## Co3NiF8 (space group P1, No. 1)
r²SCAN+U results
vibrational free energy F_vib at T = 50 K: 48 meV atom⁻¹
vibrational free energy F_vib at T = 100 K: 46 meV atom⁻¹
vibrational free energy F_vib at T = 200 K: 33 meV atom⁻¹
vibrational free energy F_vib at T = 298 K: 11 meV atom⁻¹
vibrational free energy F_vib at T = 600 K: -97 meV atom⁻¹
vibrational free energy F_vib at T = 1000 K: -296 meV atom⁻¹

## Ca3CoSe4O12 (space group I41/a, No. 88)
r²SCAN+U results
vibrational free energy F_vib at T = 50 K: 63 meV atom⁻¹
vibrational free energy F_vib at T = 100 K: 60 meV atom⁻¹
vibrational free energy F_vib at T = 200 K: 47 meV atom⁻¹
vibrational free energy F_vib at T = 298 K: 26 meV atom⁻¹
vibrational free energy F_vib at T = 600 K: -74 meV atom⁻¹
vibrational free energy F_vib at T = 1000 K: -263 meV atom⁻¹

## ordered CoGa0.2Al0.8 (space group P4/mmm, No. 123)
r²SCAN results
vibrational free energy F_vib at T = 50 K: 49 meV atom⁻¹
vibrational free energy F_vib at T = 100 K: 48 meV atom⁻¹
vibrational free energy F_vib at T = 200 K: 39 meV atom⁻¹
vibrational free energy F_vib at T = 298 K: 20 meV atom⁻¹
vibrational free energy F_vib at T = 600 K: -76 meV atom⁻¹
vibrational free energy F_vib at T = 1000 K: -261 meV atom⁻¹

## MnOSe (space group Pnma)
r²SCAN+rVV10 results
vibrational free energy F_vib at T = 50 K: 52 meV atom⁻¹
vibrational free energy F_vib at T = 100 K: 50 meV atom⁻¹
vibrational free energy F_vib at T = 200 K: 38 meV atom⁻¹
vibrational free energy F_vib at T = 298 K: 18 meV atom⁻¹
vibrational free energy F_vib at T = 600 K: -84 meV atom⁻¹
vibrational free energy F_vib at T = 1000 K: -275 meV atom⁻¹

## HfBaSe3 (space group P-1, No. 2)
r²SCAN+rVV10 results
vibrational free energy F_vib at T = 50 K: 19 meV atom⁻¹
vibrational free energy F_vib at T = 100 K: 11 meV atom⁻¹
vibrational free energy F_vib at T = 200 K: -18 meV atom⁻¹
vibrational free energy F_vib at T = 298 K: -60 meV atom⁻¹
vibrational free energy F_vib at T = 600 K: -230 meV atom⁻¹
vibrational free energy F_vib at T = 1000 K: -517 meV atom⁻¹

## Bi2Ca2Sr (space group P-3m1, No. 164)
r²SCAN+rVV10 results
vibrational free energy F_vib at T = 50 K: 19 meV atom⁻¹
vibrational free energy F_vib at T = 100 K: 11 meV atom⁻¹
vibrational free energy F_vib at T = 200 K: -18 meV atom⁻¹
vibrational free energy F_vib at T = 298 K: -59 meV atom⁻¹
vibrational free energy F_vib at T = 600 K: -229 meV atom⁻¹
vibrational free energy F_vib at T = 1000 K: -514 meV atom⁻¹

## Sr5Ge2N6 (space group C2/c, No. 15)
r²SCAN results
vibrational free energy F_vib at T = 50 K: 53 meV atom⁻¹
vibrational free energy F_vib at T = 100 K: 50 meV atom⁻¹
vibrational free energy F_vib at T = 200 K: 36 meV atom⁻¹
vibrational free energy F_vib at T = 298 K: 14 meV atom⁻¹
vibrational free energy F_vib at T = 600 K: -94 meV atom⁻¹
vibrational free energy F_vib at T = 1000 K: -293 meV atom⁻¹

## ordered Mg0.2Zn0.8O (space group P3m1, No. 156)
r²SCAN results
vibrational free energy F_vib at T = 50 K: 62 meV atom⁻¹
vibrational free energy F_vib at T = 100 K: 60 meV atom⁻¹
vibrational free energy F_vib at T = 200 K: 51 meV atom⁻¹
vibrational free energy F_vib at T = 298 K: 33 meV atom⁻¹
vibrational free energy F_vib at T = 600 K: -57 meV atom⁻¹
vibrational free energy F_vib at T = 1000 K: -233 meV atom⁻¹

## ZrLi2TeO6 (space group R3, No. 146)
r²SCAN results
vibrational free energy F_vib at T = 50 K: 72 meV atom⁻¹
vibrational free energy F_vib at T = 100 K: 71 meV atom⁻¹
vibrational free energy F_vib at T = 200 K: 65 meV atom⁻¹
vibrational free energy F_vib at T = 298 K: 51 meV atom⁻¹
vibrational free energy F_vib at T = 600 K: -26 meV atom⁻¹
vibrational free energy F_vib at T = 1000 K: -182 meV atom⁻¹

## Dy2SrS4 (space group Pnma, No. 62)
r²SCAN results
vibrational free energy F_vib at T = 50 K: 32 meV atom⁻¹
vibrational free energy F_vib at T = 100 K: 28 meV atom⁻¹
vibrational free energy F_vib at T = 200 K: 9 meV atom⁻¹
vibrational free energy F_vib at T = 298 K: -20 meV atom⁻¹
vibrational free energy F_vib at T = 600 K: -154 meV atom⁻¹
vibrational free energy F_vib at T = 1000 K: -390 meV atom⁻¹

## ErHCl (space group R-3m, No. 166)
r²SCAN+rVV10 results
vibrational free energy F_vib at T = 50 K: 89 meV atom⁻¹
vibrational free energy F_vib at T = 100 K: 86 meV atom⁻¹
vibrational free energy F_vib at T = 200 K: 73 meV atom⁻¹
vibrational free energy F_vib at T = 298 K: 52 meV atom⁻¹
vibrational free energy F_vib at T = 600 K: -45 meV atom⁻¹
vibrational free energy F_vib at T = 1000 K: -223 meV atom⁻¹

## Ti2NiO5 (space group Cmcm, No. 63)
r²SCAN+U results
vibrational free energy F_vib at T = 50 K: 70 meV atom⁻¹
vibrational free energy F_vib at T = 100 K: 69 meV atom⁻¹
vibrational free energy F_vib at T = 200 K: 62 meV atom⁻¹
vibrational free energy F_vib at T = 298 K: 48 meV atom⁻¹
vibrational free energy F_vib at T = 600 K: -31 meV atom⁻¹
vibrational free energy F_vib at T = 1000 K: -190 meV atom⁻¹